Calculated properties

Formula  System  Method  Remark  Result
bare r-TiO₂(110) (rutile phase)  C atom (in CH3; bonded to 3 H, and to Ti of the surface) of the adsorbed product of the step InMe3 → InMe2* + Me*, adsorbate coverage of 0.87 per nm²  HSE06 ΔSCF on r²SCAN+rVV10 geometries  its lab check passed, but had no case like this; the product may have lower forms  C 1s core ionization energy (relative to the vacuum level of the surface with no adsorbate, calibrated using one experimental peak) 288.68 eV
hydroxylated α-cristobalite SiO₂(101) (single silanols, 4.9 OH/nm²)  C atom (in C8H17N2Ni; bonded to 3 H and C; 1.1 Å above the adsorbate-free surface's top heavy atom) of the adsorbed product of the step O-H* + Ni(iPr-amd)2 → O-Ni(iPr-amd)* + HiPr-amd (iPr-amd = N,N'-diisopropylacetamidinato), adsorbate coverage of 0.61 per nm²  r²SCAN ΔSCF on r²SCAN+rVV10 geometries  its lab check passed, but had no case like this; the product may have lower forms  C 1s core ionization energy (relative to the vacuum level of the surface with no adsorbate, calibrated using one experimental peak) 289.88 eV
Ru(0001) with a quarter monolayer of atomic oxygen adsorbed at hcp hollows in a (2×2) arrangement  C atom (bonded to 2 H, C and Si) of intact adsorbed Si(nPr)(OMe)3, adsorbate coverage of 0.57 per nm²  RPBE ΔSCF on r²SCAN+rVV10 geometries  its lab check passed, but had no case like this  C 1s core-level binding energy (CLBE, Fermi-level reference, aligned to one measured peak) 284.53 eV
Ge(100)-p(2×2) (clean, buckled dimers)  C atom (bonded to 2 C and O) of intact adsorbed hexafluoroacetylacetone (enol), adsorbate coverage of 0.78 per nm²  PBEsol ΔSCF on r²SCAN+rVV10 geometries  its lab check passed, but had no case like this; less sure, as electrons probably drifted into a level that the hole pulls down  C 1s core ionization energy (relative to the vacuum level of the surface with no adsorbate, calibrated using one experimental peak) 290.89 eV
bare Mo(110)  C atom (in C10H9Ni; bonded to H and 2 C, and to 3 Mo of the surface) of reacted NiCp2 (split into C10H9Ni (on Mo) and H (on Mo)), coverage 0.89 per nm²  RPBE ΔSCF on r²SCAN+rVV10 geometries  its lab check passed, but had no case like this; other products may be lower  C 1s core-level binding energy (CLBE, Fermi-level reference, aligned to one measured peak) 284.51 eV
aminated monoclinic HfO₂(001) slab with 3.8 NH₂ and 3.8 OH per nm², both in bridge sites  C atom (in C7H5CoO2; bonded to O and Co, and to N of the surface) of reacted CoCp(CO)2 (turned into C7H7CoNO2 (with NH2 from the slab, on Hf)), adsorbate coverage of 0.95 per nm²  PBEsol ΔSCF on r²SCAN+rVV10 geometries  its lab check passed, but had no case like this; the surface is metastable, as it has a lower form; other products may be lower; less sure, as electrons probably drifted into a level that the hole pulls down  C 1s core ionization energy (relative to the vacuum level of the surface with no adsorbate, calibrated using one experimental peak) 291.55 eV
bare (111)-oriented rhodium surface  C atom (bonded to H, C and Co, and to 2 Rh of the surface) of intact adsorbed dicobalt hexacarbonyl tert-butylacetylene, adsorbate coverage of 1.01 per nm²  PBEsol ΔSCF on r²SCAN+rVV10 geometries  its lab check passed, but had no case like this; partly dissociated, with a bond stretched by over 18%; at best metastable, as a reacted form is lower  C 1s core-level binding energy (CLBE, Fermi-level reference, aligned to one measured peak) 284.21 eV
bare (111)-oriented iridium surface  C atom (in C7H9Ru; bonded to H, 2 C and Ru; one of 4 alike) of the adsorbed product of the step Ru(EtCp)2 → Ru(EtCp)* + EtCp*, adsorbate coverage of 0.98 per nm²  r²SCAN ΔSCF on r²SCAN+rVV10 geometries  its lab check passed, but had no case like this; the product may have lower forms  C 1s core-level binding energy (CLBE, Fermi-level reference, aligned to one measured peak) 284.39 eV
amorphous Al2O3 with 7.2 OH per nm²  C atom (bonded to H, O and 2 C; one of 4 alike) of intact adsorbed Hf(OiPr)4, coverage 0.45 per nm²  HSE06 ΔSCF on r²SCAN+rVV10 geometries  its lab check passed, but had no case like this; one small patch, and a learned potential made the glass; the surface is metastable, as it has a lower form  C 1s core ionization energy (relative to the vacuum level of the surface with no adsorbate, calibrated using one experimental peak) 291.03 eV
bare (111)-oriented copper surface  C atom (bonded to 2 H and C, and to 3 Cu of the surface) of intact adsorbed C2H5, adsorbate coverage of 1.14 per nm²  RPBE ΔSCF on r²SCAN+rVV10 geometries  -  C 1s core-level binding energy (CLBE, Fermi-level reference, aligned to one measured peak) 283.78 eV
bare (111)-oriented aluminum surface  C atom (bonded to 2 H, O and C; one of 4 alike) of intact adsorbed Si(OEt)4, adsorbate coverage of 0.91 per nm²  PBEsol ΔSCF on r²SCAN+rVV10 geometries  its lab check passed, but had no case like this; the hole is probably overscreened in this small cell  C 1s core-level binding energy (CLBE, Fermi-level reference, aligned to one measured peak) 287.46 eV
bare (110)-oriented tungsten surface  C atom (in C8H10O2Ru; bonded to O and Ru, and to 3 W of the surface; one of 2 alike) of the adsorbed product of the step Ru(dmbd)(CO)3 → Ru(dmbd)(CO)2* + CO* (dmbd = 2,3-dimethylbutadiene), adsorbate coverage of 0.88 per nm²  RPBE ΔSCF on r²SCAN+rVV10 geometries  its lab check passed, but had no case like this; the product may have lower forms  C 1s core-level binding energy (CLBE, Fermi-level reference, aligned to one measured peak) 284.44 eV
dimerized Si(100) (2×1) fully covered by OH/H pairs, one per dimer, with the OH groups in line along one side of the row  C atom (in a molecule with no bond to the surface; bonded to H, C and N; C-C 1.37 Å, C-N 1.37 Å) of intact adsorbed imidazole, adsorbate coverage of 0.85 per nm²  HSE06 ΔSCF on r²SCAN+rVV10 geometries  the surface is metastable, as it has a lower form  C 1s core ionization energy (relative to the vacuum level of the surface with no adsorbate, calibrated using one experimental peak) 291.05 eV
bare (0001)-oriented cobalt surface  C atom (in CH3; bonded to 3 H, and to 3 Co of the surface) of the adsorbed product of the step InMe3 → InMe2* + Me*, adsorbate coverage of 1.19 per nm²  r²SCAN ΔSCF on r²SCAN+rVV10 geometries  its lab check passed, but had no case like this; the product may have lower forms  C 1s core-level binding energy (CLBE, Fermi-level reference, aligned to one measured peak) 283.74 eV
bare RuAl(110) surface  C atom (bonded to H and 2 C, and to Ru of the surface; one of 4 alike) of intact adsorbed (benzene)(1,3-cyclohexadiene)ruthenium, adsorbate coverage of 1.00 per nm²  r²SCAN ΔSCF on r²SCAN+rVV10 geometries  its lab check passed, but had no case like this; partly dissociated, with a bond stretched by over 18%; at best metastable, as a reacted form is lower  C 1s core-level binding energy (CLBE, Fermi-level reference, aligned to one measured peak) 283.94 eV
ZrO₂(1̄11) (monoclinic, hydroxylated, bridging OH at 4.5 nm⁻²)  C atom (bonded to H, 2 C and Ru; one of 4 alike) of intact adsorbed tricarbonyl(1,3-cyclohexadiene)ruthenium, adsorbate coverage of 0.75 per nm²  HSE06 ΔSCF on r²SCAN+rVV10 geometries  its lab check passed, but had no case like this  C 1s core ionization energy (relative to the vacuum level of the surface with no adsorbate, calibrated using one experimental peak) 289.70 eV
a-InGaZnO₄ (6.9 OH/nm²)  C atom (bonded to H and 2 C; C-C 1.41 to 1.42 Å) of intact adsorbed Pt(MeCp)Me3, adsorbate coverage of 0.86 per nm²  PBEsol ΔSCF on r²SCAN+rVV10 geometries  its lab check passed, but had no case like this; one small patch, and a learned potential made the glass; the surface is metastable, as it has a lower form; partly dissociated, with a bond stretched by over 18%; a bond of the surface opens  C 1s core ionization energy (relative to the vacuum level of the surface with no adsorbate, calibrated using one experimental peak) 288.91 eV